Task: estimate the rVV10 result for HfMoS₃Te (P3m1, no. 156) ((0001) biaxial strain, ε_∥ = +1.6%, ε_⊥ = 0).
Answer: lowest optical phonon at the zone centre (negative if imaginary) 21.06 cm⁻¹

Q: What does MACE-MPA-0 (machine-learned potential) give for CGe₆Si (R3m, no. 160) (uniaxial [0001] strain of -1%)?
A: The lowest optical phonon at the zone centre (negative if imaginary) is 48.33 cm⁻¹.